Calculations on an intermediate complex in the gas-phase conversion of Pt(CH2CHCH2)2 and Si2H6 into Pt(CH2CHCH2)(SiH3) and SiH3CH2CHCH2 (singlet, of the bonds the reaction breaks or makes it has only Pt-C (old) and Pt-Si (new)) with ωB97X-D3(BJ) yield a molar entropy at 298 K and 1 bar referenced to the isolated reactants of -163.4 J/(mol K), a Pt–Si distance for the extra bond between the two reactants of 2.34 Å, a Pt–Si Mayer BO (additional inter-reactant bond) of 0.82 and an overall charge on the first reactant's atoms by Hirshfeld (stockholder) partitioning of 0.27 e. Calculations on the complex of IrHCl2 with SiH3SiH2Cl formed when IrCl3 and Si2H6 exchange ligands in the gas phase (in the S = 1 spin state) with ωB97X-D3(BJ) yield a molar entropy at 298 K and 1 bar referenced to the isolated reactants of -161.4 J/(mol K), an Ir–Si distance for the extra bond between the two reactants of 2.96 Å, an Ir–Si Mayer BO (additional inter-reactant bond) of 0.15, an Ir–H distance for the extra bond between the two reactants of 1.89 Å, an Ir–H Mayer BO (additional inter-reactant bond) of 0.21 and an overall charge on the first reactant's atoms by Hirshfeld (stockholder) partitioning of -0.22 e. Calculations on the reactant complex of the gas-phase abstraction Ru(cymene)(tmm) + OH → Ru(cyclo[C(CH(CH2)(CH3))CHCHC(CH3)CHCH])(tmm) + H2O (doublet; cymene: p-cymene, tmm: trimethylenemethane) with ωB97X-D3(BJ) yield a molar entropy at 298 K and 1 bar referenced to the isolated reactants of -119.3 J/(mol K), a Ru–O distance for the extra bond between the two reactants of 1.92 Å, a Ru–O Mayer BO (additional inter-reactant bond) of 0.89, an overall charge on the first reactant's atoms by Hirshfeld (stockholder) partitioning of 0.27 e and an α minus β electron population on the first reactant's atoms of 0.90. With ωB97X-D3(BJ), we obtain for an intermediate minimum on the potential energy surface for the gas-phase ligand exchange MoCl4 + AlI3 → MoCl3I + AlClI2 (triplet, both the breaking and the forming bonds present) a molar entropy at 298 K and 1 bar referenced to the isolated reactants of -166.3 J/(mol K), an overall charge on the first reactant's atoms by Hirshfeld (stockholder) partitioning of -0.04 e and an α minus β electron population on the first reactant's atoms of 1.96. With ωB97X-D3(BJ), we obtain for the entrance-channel complex of the gas-phase MoOCl4 + CH3OH → MoO(CH3O)Cl3 + HCl protolysis (singlet spin state) a molar entropy at 298 K and 1 bar referenced to the isolated reactants of -146.5 J/(mol K) and an overall charge on the first reactant's atoms by Hirshfeld (stockholder) partitioning of -0.13 e. Calculations on the initial adduct of WF6 with Si(NH2)(OSiH3)3 in their gas-phase reaction to form W(NHSi(OSiH3)3)F5 and HF (singlet; second reactant: a molecular model of an amino group on oxide; surface modeled: silicon oxynitride) with ωB97X-D3(BJ) yield a molar entropy at 298 K and 1 bar referenced to the isolated reactants of -197.9 J/(mol K) and an overall charge on the first reactant's atoms by Hirshfeld (stockholder) partitioning of -0.18 e. Calculations on the reactant complex of the gas-phase reaction Si(OCH3)3(CH2CH2CH3) + B(OH)(OSiH3)2 → Si(OCH3)2(CH2CH2CH3)(OB(OSiH3)2) + CH3OH (singlet; second reactant: a molecular model of boron's hydroxyl; surface modeled: silica) with ωB97X-D3(BJ) yield a molar entropy at 298 K and 1 bar referenced to the isolated reactants of -183.6 J/(mol K) and an overall charge on the first reactant's atoms by Hirshfeld (stockholder) partitioning of 0.11 e. Calculations on the reactant complex of the gas-phase oxidative addition Rh(acac)(CO) + H2O → RhH(acac)(OH)(CO) (singlet; acac: acetylacetonate) with ωB97X-D3(BJ) yield a molar entropy at 298 K and 1 bar referenced to the isolated reactants of -142.6 J/(mol K) and an overall charge on the first reactant's atoms by Hirshfeld (stockholder) partitioning of -0.17 e. Calculations on the reactant complex of the gas-phase oxidative addition Rh(acac)(CO) + N2H4 → Rh(acac)(NH2)2(CO) (singlet; acac: acetylacetonate) with ωB97X-D3(BJ) yield a molar entropy at 298 K and 1 bar referenced to the isolated reactants of -167.0 J/(mol K) and an overall charge on the first reactant's atoms by Hirshfeld (stockholder) partitioning of -0.22 e. With ωB97X-D3(BJ), we obtain for an intermediate minimum on the potential energy surface for the gas-phase ligand exchange WF6 + AlH(CH3)2 → WHF5 + Al(CH3)2F (singlet state, after bond formation but before bond cleavage) a molar entropy at 298 K and 1 bar referenced to the isolated reactants of -158.2 J/(mol K), a W–Al distance for the extra bond between the two reactants of 3.03 Å, a W–Al Mayer BO (additional inter-reactant bond) of 0.13 and an overall charge on the first reactant's atoms by Hirshfeld (stockholder) partitioning of -0.13 e. Calculations on the reactant complex (RC) for the ligand-exchange reaction SnCl2 + Zn(C2H5)2 → Sn(C2H5)Cl + Zn(C2H5)Cl in the gas phase (singlet spin state) with ωB97X-D3(BJ) yield a molar entropy at 298 K and 1 bar referenced to the isolated reactants of -178.2 J/(mol K), a Sn–C distance for the extra bond between the two reactants of 3.03 Å, a Sn–C Mayer BO (additional inter-reactant bond) of 0.14 and an overall charge on the first reactant's atoms by Hirshfeld (stockholder) partitioning of 0.09 e. Calculations on the reactant complex of the gas-phase oxidative addition Rh(C2H4)(acac) + HCl → RhH(C2H4)(acac)Cl (singlet; acac: acetylacetonate) with ωB97X-D3(BJ) yield a molar entropy at 298 K and 1 bar referenced to the isolated reactants of -135.0 J/(mol K) and an overall charge on the first reactant's atoms by Hirshfeld (stockholder) partitioning of -0.17 e. With ωB97X-D3(BJ), we obtain for the reactant complex of the gas-phase oxidative addition CuCl + NH3 → CuH(NH2)Cl (singlet) a molar entropy at 298 K and 1 bar referenced to the isolated reactants of -136.4 J/(mol K) and an overall charge on the first reactant's atoms by Hirshfeld (stockholder) partitioning of -0.22 e. Calculations on the product complex of the gas-phase protolysis Mo(CH2CHCH2)Cp(CO)2 + N2H4 → Mo(CH2CHCH2)(NH2NH)(CO)2 + CpH (singlet spin state) with ωB97X-D3(BJ) yield a molar entropy at 298 K and 1 bar referenced to the isolated reactants of -169.7 J/(mol K) and an overall charge on the first reactant's atoms by Hirshfeld (stockholder) partitioning of 0.01 e. With ωB97X-D3(BJ), we obtain for the complex of SnHCl3 with Al(CH3)2Cl formed when SnCl4 and AlH(CH3)2 exchange ligands in the gas phase (singlet spin state) a molar entropy at 298 K and 1 bar referenced to the isolated reactants of -155.4 J/(mol K), a Cl–Al distance for the extra bond between the two reactants of 2.41 Å, a Cl–Al Mayer BO (additional inter-reactant bond) of 0.46 and an overall charge on the first reactant's atoms by Hirshfeld (stockholder) partitioning of -0.05 e. Calculations on the reactant complex of the gas-phase reaction Si(OCH3)3(CH2CH2CH3) + SiF(OSiH3)3 → SiF(OCH3)2(CH2CH2CH3) + Si(OCH3)(OSiH3)3 (singlet; second reactant: a molecular model of a fluoride; surface modeled: silica) with ωB97X-D3(BJ) yield a molar entropy at 298 K and 1 bar referenced to the isolated reactants of -207.6 J/(mol K) and an overall charge on the first reactant's atoms by Hirshfeld (stockholder) partitioning of 0.11 e. With ωB97X-D3(BJ), we obtain for the reactant complex of the gas-phase oxidative addition Ir(MeCp) + HI → IrH(MeCp)I (in the S = 1 spin state) a molar entropy at 298 K and 1 bar referenced to the isolated reactants of -138.2 J/(mol K), an overall charge on the first reactant's atoms by Hirshfeld (stockholder) partitioning of -0.20 e and an α minus β electron population on the first reactant's atoms of 1.88. With ωB97X-D3(BJ), we obtain for the complex of SiH(CH3)3 with AlH2Cl formed when SiCl(CH3)3 and AlH3 exchange ligands in the gas phase (singlet spin state) a molar entropy at 298 K and 1 bar referenced to the isolated reactants of -125.3 J/(mol K), a Si–Al distance for the extra bond between the two reactants of 3.10 Å, a Si–Al Mayer BO (additional inter-reactant bond) of 0.14 and an overall charge on the first reactant's atoms by Hirshfeld (stockholder) partitioning of 0.03 e. With ωB97X-D3(BJ), we obtain for the reactant complex (RC) for the ligand-exchange reaction Al(CH3)2Cl + AlI3 → Al(CH3)2I + AlClI2 in the gas phase (singlet spin state) a molar entropy at 298 K and 1 bar referenced to the isolated reactants of -186.9 J/(mol K), an Al-Al bond length, additional bond between the reaction partners of 2.80 Å, a Mayer bond order of the additional Al–Al bond between the two reactants of 0.17, a C–Al distance for the extra bond between the two reactants of 2.07 Å, a C–Al Mayer BO (additional inter-reactant bond) of 0.73 and an overall charge on the first reactant's atoms by Hirshfeld (stockholder) partitioning of 0.00 e. With ωB97X-D3(BJ), we obtain for the reactant complex of the gas-phase ligand exchange Cu(iPr-amd) + SiH2Cl2 → CuCl + SiH2ClN(C(CH3)(NCH(CH3)2))(CH(CH3)2) (singlet; iPr-amd: N,N'-diisopropylacetamidinate) a molar entropy at 298 K and 1 bar referenced to the isolated reactants of -177.1 J/(mol K), a Cu–Si distance for the extra bond between the two reactants of 2.29 Å, a Cu–Si Mayer BO (additional inter-reactant bond) of 0.61, a Cu–H distance for the extra bond between the two reactants of 1.54 Å, a Cu–H Mayer BO (additional inter-reactant bond) of 0.44 and an overall charge on the first reactant's atoms by Hirshfeld (stockholder) partitioning of 0.08 e. With ωB97X-D3(BJ), we obtain for the pre-reaction complex of the gas-phase oxidative addition RhCl(CO)2 + NH3 → RhH(NH2)Cl(CO)2 (singlet spin state) a molar entropy at 298 K and 1 bar referenced to the isolated reactants of -148.5 J/(mol K) and an overall charge on the first reactant's atoms by Hirshfeld (stockholder) partitioning of -0.23 e. Calculations on the reactant complex of the gas-phase oxidative addition Rh(C2H4)(acac) + CH3CH2I → Rh(C2H4)(C2H5)(acac)I (singlet; acac: acetylacetonate) with ωB97X-D3(BJ) yield a molar entropy at 298 K and 1 bar referenced to the isolated reactants of -171.9 J/(mol K) and an overall charge on the first reactant's atoms by Hirshfeld (stockholder) partitioning of -0.21 e. Calculations on the entrance-channel complex of the gas-phase SiH3N(CH3)2 + HCOOH → SiH3OCHO + HN(CH3)2 protolysis (singlet spin state) with ωB97X-D3(BJ) yield a molar entropy at 298 K and 1 bar referenced to the isolated reactants of -159.6 J/(mol K) and an overall charge on the first reactant's atoms by Hirshfeld (stockholder) partitioning of 0.12 e. With ωB97X-D3(BJ), we obtain for an intermediate of the gas-phase oxidative addition Ir(MeCp) + CH4 → IrH(MeCp)(CH3) (triplet, both the breaking and the forming bonds present) a molar entropy at 298 K and 1 bar referenced to the isolated reactants of -133.7 J/(mol K), an Ir–H distance for the extra bond between the two reactants of 1.99 Å, an Ir–H Mayer BO (additional inter-reactant bond) of 0.17, an overall charge on the first reactant's atoms by Hirshfeld (stockholder) partitioning of -0.10 e and an α minus β electron population on the first reactant's atoms of 1.85. With ωB97X-D3(BJ), we obtain for an intermediate of the gas-phase oxidative addition IrCl(CO)2 + H2 → IrH2Cl(CO)2 (singlet, with both the old and the new bonds) a molar entropy at 298 K and 1 bar referenced to the isolated reactants of -118.7 J/(mol K) and an overall charge on the first reactant's atoms by Hirshfeld (stockholder) partitioning of -0.16 e. With ωB97X-D3(BJ), we obtain for the reactant complex of the gas-phase abstraction Ru(C2H5)Cp(CO)2 + CH3 → Ru(CH3CH)Cp(CO)2 + CH4 (2S+1 = 2) a molar entropy at 298 K and 1 bar referenced to the isolated reactants of -96.4 J/(mol K), an overall charge on the first reactant's atoms by Hirshfeld (stockholder) partitioning of -0.01 e and an α minus β electron population on the first reactant's atoms of 0.04. Calculations on the reactant-side complex along the gas-phase abstraction path from ZrCl4 + SiCl3 to ZrCl3 + SiCl4 (2S+1 = 2) with ωB97X-D3(BJ) yield a molar entropy at 298 K and 1 bar referenced to the isolated reactants of -161.7 J/(mol K), a Zr–Si distance for the extra bond between the two reactants of 3.08 Å, a Zr–Si Mayer BO (additional inter-reactant bond) of 0.26, an overall charge on the first reactant's atoms by Hirshfeld (stockholder) partitioning of -0.07 e and an α minus β electron population on the first reactant's atoms of 0.30. Calculations on the prereaction complex for C6H5NH2(g) + Si(OH)(OSiH3)3(g) → H2O(g) + Si(OSiH3)3(NHC6H5)(g) (singlet; second reactant: a molecular model of a lone silanol; surface modeled: silica) with ωB97X-D3(BJ) yield a molar entropy at 298 K and 1 bar referenced to the isolated reactants of -194.2 J/(mol K) and an overall charge on the first reactant's atoms by Hirshfeld (stockholder) partitioning of 0.10 e. Calculations on the pre-reaction complex of the gas-phase oxidative addition CuI + SiH2Cl2 → CuH(SiHCl2)I (singlet spin state) with ωB97X-D3(BJ) yield a molar entropy at 298 K and 1 bar referenced to the isolated reactants of -136.2 J/(mol K), a Cu–Cl distance for the extra bond between the two reactants of 2.24 Å, a Cu–Cl Mayer BO (additional inter-reactant bond) of 0.48 and an overall charge on the first reactant's atoms by Hirshfeld (stockholder) partitioning of -0.15 e. Calculations on the pre-reaction complex of the gas-phase ligand exchange Ga(CH3)3 + SiH3N(CH3)2 → Ga(N(CH3)2)(CH3)2 + SiH3CH3 (singlet spin state) with ωB97X-D3(BJ) yield a molar entropy at 298 K and 1 bar referenced to the isolated reactants of -192.8 J/(mol K) and an overall charge on the first reactant's atoms by Hirshfeld (stockholder) partitioning of -0.25 e. Calculations on the reactant complex of the gas-phase abstraction WH2Cp2 + CH3 → WHCp2 + CH4 (2S+1 = 2) with ωB97X-D3(BJ) yield a molar entropy at 298 K and 1 bar referenced to the isolated reactants of -96.4 J/(mol K), an overall charge on the first reactant's atoms by Hirshfeld (stockholder) partitioning of 0.01 e and an α minus β electron population on the first reactant's atoms of 0.01. Calculations on the entrance-channel complex of the gas-phase Nb(CH3O)5 + H → Nb(CH3O)4(HCHO) + H2 abstraction (2S+1 = 2) with ωB97X-D3(BJ) yield a molar entropy at 298 K and 1 bar referenced to the isolated reactants of -66.0 J/(mol K), an overall charge on the first reactant's atoms by Hirshfeld (stockholder) partitioning of -0.03 e and an α minus β electron population on the first reactant's atoms of 0.05.